At the r²SCAN level, an In atom (bonded to 6 O; 3.62 Å from the defect) at an O vacancy holding one H (charge -1; as H on metal; the missing O was bonded to 4 In; nearest metals In at 2.1 Å, In at 2.1 Å, In at 2.5 Å, In at 2.6 Å and In at 2.8 Å) in amorphous In-Ga-Zn oxide (In:Ga:Zn = 3:1:1) (remark: not checked against measurements; a learned potential made the glass; it may ionize in a larger cell; metals trap two of the electrons, and in HSE06 such forms are almost never as stable as charge +1; without the cell's charged background, about 0.2 eV higher per unit of positive charge; with the core hole its sign may differ) shows an initial-state In 1s binding-energy shift (relative to its element's mean in the defect-free film) of -0.44 eV and an initial-state In 1s binding-energy shift (relative to the same atom without the defect) of -0.08 eV.
At the r²SCAN level, an In atom (neighbours O at 2.06, 2.11, 2.13 and 2.17 Å; H at 1.89 Å; nearest metal Zn at 2.99 Å; 1.89 Å from the defect) at an O vacancy holding one H (charge +1; as H on metal; the missing O was bonded to 3 In and 1 Zn; nearest metals In at 2.1 Å, In at 2.2 Å, In at 2.6 Å, Zn at 3.3 Å and In at 3.4 Å) in indium zinc oxide (amorphous, 5 In per 1 Zn) (remark: not checked against measurements; a learned potential made the glass; without the cell's charged background, about 0.2 eV higher per unit of positive charge; with the core hole its sign may differ) shows an initial-state In 1s binding-energy shift (relative to its element's mean in the defect-free film) of 0.29 eV and an initial-state In 1s binding-energy shift (relative to the same atom without the defect) of 0.29 eV.
According to r²SCAN, an In atom (bonded to 5 O; 3.91 Å from the defect) at interstitial H (charge -1; as H on metal; nearest metals In at 1.9 Å, In at 2.7 Å, In at 2.9 Å, In at 3.1 Å and In at 3.2 Å) in In2O3 with an amorphous structure (remark: not checked against measurements; a learned potential made the glass; usually not the lowest form at this charge; without the cell's charged background, about 0.2 eV higher per unit of positive charge; with the core hole its sign may differ) has an initial-state In 1s binding-energy shift (relative to its element's mean in the defect-free film) of -0.09 eV and an initial-state In 1s binding-energy shift (relative to the same atom without the defect) of 0.08 eV.
According to r²SCAN, an In atom (bonded to 5 O and 1 H; to 5 O without the defect; 2.27 Å from the defect) at interstitial H (charge -1; as H on metal; nearest metals Zn at 1.7 Å, Zn at 1.9 Å, In at 2.3 Å, Zn at 2.5 Å and Zn at 3.1 Å) in amorphous indium gallium zinc oxide with an atomic ratio of In:Ga:Zn = 5:1:6 (remark: not checked against measurements; a learned potential made the glass; usually not the lowest form at this charge; includes a lasting rearrangement of the glass; without the cell's charged background, about 0.2 eV higher per unit of positive charge; with the core hole its sign may differ) has an initial-state In 1s binding-energy shift (relative to its element's mean in the defect-free film) of -0.04 eV and an initial-state In 1s binding-energy shift (relative to the same atom without the defect) of 0.12 eV.
According to r²SCAN, an In atom (bonded to 6 O; 3.23 Å from the defect) at interstitial H (charge -1; as a hydroxyl; nearest metals Ga at 2.6 Å, In at 2.7 Å, In at 2.7 Å, In at 2.8 Å and Ga at 3.0 Å) in indium gallium oxide (amorphous, 2 In per 1 Ga) (remark: not checked against measurements; a learned potential made the glass; it may ionize in a larger cell; metals trap two of the electrons, and in HSE06 such forms are almost never as stable as charge +1; without the cell's charged background, about 0.2 eV higher per unit of positive charge; with the core hole its sign may differ) has an initial-state In 1s binding-energy shift (relative to its element's mean in the defect-free film) of 0.11 eV and an initial-state In 1s binding-energy shift (relative to the same atom without the defect) of -0.09 eV.
At the r²SCAN level, an In atom (bonded to 5 O; to 4 O without the defect; 2.71 Å from the defect) at an O vacancy holding two H (charge +2; as one H on metal and a hydroxyl; the missing O was bonded to 2 In and 2 Ga; nearest metals Ga at 1.8 Å, In at 2.4 Å, Ga at 2.4 Å, In at 2.4 Å and Ga at 3.4 Å) in indium gallium oxide (amorphous, 3 In per 1 Ga) (remark: not checked against measurements; a learned potential made the glass; without the cell's charged background, about 0.2 eV higher per unit of positive charge; with the core hole its sign may differ) shows an initial-state In 1s binding-energy shift (relative to its element's mean in the defect-free film) of 0.42 eV and an initial-state In 1s binding-energy shift (relative to the same atom without the defect) of 0.22 eV.
According to r²SCAN, an In atom (neighbours O at 2.04, 2.09, 2.11, 2.21 and 2.38 Å; nearest metal Zn at 3.13 Å; 2.57 Å from the defect) at interstitial H (charge +1; as a hydroxyl; nearest metals In at 2.6 Å, In at 2.7 Å, In at 2.7 Å, In at 3.0 Å and In at 3.1 Å) in amorphous In-Ga-Zn oxide (In:Ga:Zn = 4:1:1) (remark: not checked against measurements; a learned potential made the glass; without the cell's charged background, about 0.2 eV higher per unit of positive charge; with the core hole its sign may differ) has an initial-state In 1s binding-energy shift (relative to its element's mean in the defect-free film) of 0.35 eV and an initial-state In 1s binding-energy shift (relative to the same atom without the defect) of 0.56 eV.
According to r²SCAN, an In atom (with a share of the trapped electrons; neighbours O at 2.14, 2.20, 2.21 and 2.38 Å; nearest metal Zn at 2.81 Å; 1.89 Å from the defect) at an O vacancy with one H 2.2 Å away (charge -1; as H on metal; the missing O was bonded to 1 In and 3 Zn; the metals nearest to the vacant site are Zn at 1.6 Å, In at 1.9 Å, Zn at 2.1 Å, Zn at 2.2 Å and Zn at 3.2 Å) in amorphous In-Zn oxide (In:Zn = 1:3) (remark: not checked against measurements; a learned potential made the glass; the structure isn't a minimum in HSE06; it may ionize in a larger cell; metals trap two of the electrons, and in HSE06 such forms are almost never as stable as charge +1; without the cell's charged background, about 0.2 eV higher per unit of positive charge; with the core hole its sign may differ) has an initial-state In 1s binding-energy shift (relative to its element's mean in the defect-free film) of 0.21 eV and an initial-state In 1s binding-energy shift (relative to the same atom without the defect) of 0.10 eV.
According to r²SCAN, an In atom (bonded to 5 O; 2.86 Å from the defect) at interstitial H (charge -1; as a hydroxyl; nearest metals Ga at 2.5 Å, In at 2.7 Å, In at 2.9 Å, In at 2.9 Å and In at 2.9 Å) in amorphous indium gallium zinc oxide with an atomic ratio of In:Ga:Zn = 10:1:1 (remark: not checked against measurements; a learned potential made the glass; metals trap two of the electrons, and in HSE06 such forms are almost never as stable as charge +1; without the cell's charged background, about 0.2 eV higher per unit of positive charge; with the core hole its sign may differ) has an initial-state In 1s binding-energy shift (relative to its element's mean in the defect-free film) of -0.02 eV and an initial-state In 1s binding-energy shift (relative to the same atom without the defect) of 0.15 eV.
According to r²SCAN, an In atom (bonded to 5 O and 1 H; to 6 O without the defect; 2.14 Å from the defect) at an O vacancy holding one H (charge +1; as H on metal; the missing O was bonded to 1 In and 2 Ga; nearest metals Ga at 1.7 Å, Ga at 2.2 Å, In at 2.3 Å, In at 3.0 Å and Zn at 3.4 Å) in amorphous indium gallium zinc oxide with an atomic ratio of In:Ga:Zn = 2:1:1 (remark: not checked against measurements; a learned potential made the glass; without the cell's charged background, about 0.2 eV higher per unit of positive charge; with the core hole its sign may differ) has an initial-state In 1s binding-energy shift (relative to its element's mean in the defect-free film) of 0.38 eV and an initial-state In 1s binding-energy shift (relative to the same atom without the defect) of 0.30 eV.
At the r²SCAN level, an In atom (bonded to 5 O; 3.34 Å from the defect) at an O vacancy (charge +2; the missing O was bonded to 3 In and 1 Zn; nearest metals Zn at 1.8 Å, In at 2.5 Å, In at 2.7 Å, In at 2.7 Å and Zn at 3.0 Å) in indium zinc oxide (amorphous, 1 In per 1 Zn) (remark: not checked against measurements; a learned potential made the glass; includes a lasting rearrangement of the glass; without the cell's charged background, about 0.2 eV higher per unit of positive charge; with the core hole its sign may differ) shows an initial-state In 1s binding-energy shift (relative to its element's mean in the defect-free film) of -0.54 eV and an initial-state In 1s binding-energy shift (relative to the same atom without the defect) of -0.41 eV.
At the r²SCAN level, an In atom (bonded to 5 O; 3.77 Å from the defect) at an O vacancy with one H 3.9 Å away (charge -1; as H on metal; the missing O was bonded to 1 In, 2 Ga and 1 Zn; the metals nearest to the vacant site are Ga at 1.8 Å, In at 2.0 Å, In at 2.2 Å, Zn at 2.5 Å and In at 3.2 Å) in amorphous indium gallium zinc oxide with an atomic ratio of In:Ga:Zn = 1:2:1 (remark: not checked against measurements; a learned potential made the glass; the structure isn't a minimum in HSE06; metals trap two of the electrons, and in HSE06 such forms are almost never as stable as charge +1; without the cell's charged background, about 0.2 eV higher per unit of positive charge; with the core hole its sign may differ) shows an initial-state In 1s binding-energy shift (relative to its element's mean in the defect-free film) of -0.23 eV and an initial-state In 1s binding-energy shift (relative to the same atom without the defect) of -0.26 eV.
At the r²SCAN level, an In atom (bonded to 6 O; 2.86 Å from the defect) at interstitial H (charge -1; as a hydroxyl; nearest metals Zn at 2.6 Å, In at 2.6 Å, In at 2.9 Å, In at 2.9 Å and In at 3.0 Å) in amorphous indium gallium zinc oxide with an atomic ratio of In:Ga:Zn = 2:1:2 (remark: not checked against measurements; a learned potential made the glass; it may ionize in a larger cell; metals trap two of the electrons, and in HSE06 such forms are almost never as stable as charge +1; without the cell's charged background, about 0.2 eV higher per unit of positive charge; with the core hole its sign may differ) shows an initial-state In 1s binding-energy shift (relative to its element's mean in the defect-free film) of -0.01 eV and an initial-state In 1s binding-energy shift (relative to the same atom without the defect) of 0.07 eV.
At the r²SCAN level, an In atom (bonded to 5 O; 3.86 Å from the defect) at an O vacancy (charge +2; the missing O was bonded to 4 In; nearest metals In at 2.4 Å, In at 2.5 Å, In at 2.5 Å, In at 2.7 Å and Zn at 3.5 Å) in indium zinc oxide (amorphous, 2 In per 1 Zn) (remark: not checked against measurements; a learned potential made the glass; without the cell's charged background, about 0.2 eV higher per unit of positive charge; with the core hole its sign may differ) shows an initial-state In 1s binding-energy shift (relative to its element's mean in the defect-free film) of 0.01 eV and an initial-state In 1s binding-energy shift (relative to the same atom without the defect) of -0.04 eV.
At the r²SCAN level, an In atom (bonded to 6 O; 3.30 Å from the defect) at interstitial H (charge -1; as H on metal; nearest metals Zn at 1.6 Å, Zn at 1.7 Å, Zn at 3.2 Å, Zn at 3.2 Å and Zn at 3.2 Å) in indium zinc oxide (amorphous, 1 In per 2 Zn) (remark: not checked against measurements; a learned potential made the glass; usually not the lowest form at this charge; without the cell's charged background, about 0.2 eV higher per unit of positive charge; with the core hole its sign may differ) shows an initial-state In 1s binding-energy shift (relative to its element's mean in the defect-free film) of -0.28 eV and an initial-state In 1s binding-energy shift (relative to the same atom without the defect) of -0.18 eV.
According to r²SCAN, an In atom (bonded to 5 O; 3.35 Å from the defect) at an O vacancy (charge +2; the missing O was bonded to 1 In and 2 Ga; nearest metals In at 2.4 Å, Ga at 2.9 Å, In at 3.3 Å, Ga at 3.4 Å and Ga at 3.5 Å) in indium gallium oxide (amorphous, 1 In per 1 Ga) (remark: not checked against measurements; a learned potential made the glass; includes a lasting rearrangement of the glass; without the cell's charged background, about 0.2 eV higher per unit of positive charge; with the core hole its sign may differ) has an initial-state In 1s binding-energy shift (relative to its element's mean in the defect-free film) of -0.06 eV and an initial-state In 1s binding-energy shift (relative to the same atom without the defect) of 0.15 eV.